DFT results

Hg2Mg4Se4TeS in Cm; r²SCAN; density: 4.857 g/cm³; mean distance to the nearest neighbour: 2.581 Å; lattice constant a: 15.79 Å; lattice constant b: 4.301 Å; lattice constant c: 10.17 Å; β of the conventional cell: 105.5 °